Calculated properties

At the PBEsol+D3 level, MgCdCl4 [P2/m] shows an electron band mass of 0.37 m0.

At the PW91 level, rhombohedral NaBiSe<sub>2</sub> [R-3m, #166] (remark: doubtful) shows a directional harmonic mean hole mass ⟨1/m<sub>h</sub>*⟩⁻¹ of 0.735 m0.

At the GGA-PBE level, orthorhombic Ag<sub>3</sub>CuIn<sub>4</sub> [Pmm2, #25] (-0.75% biaxial strain parallel to (001)) shows a mean atomic volume of 21.2 Å³/atom.

At the PET-OMAD-S (machine-learned potential) level, orthorhombic TaNbC<sub>2</sub> [Pmm2, #25] shows a formation enthalpy of -0.26 eV atom⁻¹.

At the PET-OMat-S (machine-learned potential) level, In3PAsSb [Cm] shows a G<sub>Hill</sub> of 24.36 GPa, a Young's modulus (Voigt–Reuss–Hill average) of 62.18 GPa, a Poisson's ratio (Voigt–Reuss–Hill average) of 0.276, an empirically predicted hardness H<sub>V</sub> of 3.678 GPa, a longitudinal sound speed in the polycrystalline material of 3.906 km/s and a S-wave velocity of the polycrystalline material of 2.171 km/s.

According to AM05, trigonal TiCoNiSi<sub>6</sub> [P3m1, #156] (uniaxial [1-100] strain of +1%) has an energy relative to the unstrained structure of 0.519 meV/atom and a uniaxial tensile stress (negative in compression) of 1.359 GPa.

According to GGA-PBEsol, WVC2 [Pmm2] has a mean atomic volume of 9.7 Å³/atom.

According to MACE-MPA-0 (machine-learned potential), Co3Ag2Cu [P3m1] (remark: without LO-TO splitting) has an ω<sub>max</sub>(Γ) of 225 1/cm.

According to PBE+D3(BJ), hexagonal WMoS<sub>4</sub> [P-6m2, #187] (remark: without LO-TO splitting) has an ω<sub>max</sub>(Γ) of 467 1/cm.

At the PET-MAD-S 1.6+D3(BJ) (machine-learned potential) level, In2SeS [P-6m2] (remark: without LO-TO splitting) shows an ω<sub>max</sub>(Γ) of 284 1/cm.

At the GGA-PBEsol level, tetragonal RuCoSi<sub>4</sub> [P4/mmm, #123] shows a formation enthalpy of -0.45 eV atom⁻¹.

At the GGA-PBEsol level, monoclinic HfTi<sub>2</sub>NiSi<sub>4</sub> [Pm, #6] (uniaxial [001] strain of -0.5%) shows a near-Fermi-level density of states (DOS, window half-width ≈ 0.2 eV) of 0.515 states/eV per atom, an energy relative to the unstrained structure of 0.014 meV/atom and a uniaxial tensile stress (negative in compression) of -0.206 GPa.

According to Stillinger-Weber (force field), CdZnS2 [R3m] (remark: without LO-TO splitting) has an ω<sub>max</sub>(Γ) of 448 1/cm.

At the PET-OMat-S (machine-learned potential) level, Hf2VMoN4 [P4mm] (remark: not the ground state; without LO-TO splitting) shows an ω<sub>max</sub>(Γ) of 643 1/cm.

At the GGA-PBEsol level, trigonal InAgCu<sub>2</sub> [P-3m1, #164] (remark: doubtful) shows a near-Fermi-level density of states (DOS, window half-width ≈ 0.2 eV) of 0.295 states/eV per atom.

At the MACE-MPA-0 (machine-learned potential) level, monoclinic InGaSb<sub>2</sub> [Cm, #8] (ordered variant in P1) shows a mean atomic volume of 32.8 Å³/atom.